Simulation summary

Calculations on Ag on the Zn site (AgZn) in Ag2ZnSnS4 (I-4, No. 82) (under the most favorable growth conditions for the defect) with r2SCAN with HSE06 band edges (remark: further charges may be stable) yield a formation energy for EF in the middle of the band gap of 0.30 eV.